Calculated properties

| crystal | case | method | remark | oxygen-17 quadrupolar coupling C_Q [MHz] |
|---|---|---|---|---|
| a-InGaZnO4 (cooling rate 3 K/ps) | O atom (bonded to 2 In and 2 Zn; 3.65 Å from the defect) at interstitial H (charge +1; as a hydroxyl; nearest metals Zn at 2.5 Å, In at 2.6 Å, Ga at 2.9 Å, Zn at 2.9 Å and Zn at 3.1 Å) | HSE06 on r2SCAN geometries | such values missed their lab check; a learned potential made the glass; includes a lasting rearrangement of the glass; the sign means little, as η is near 1 | -2.57 |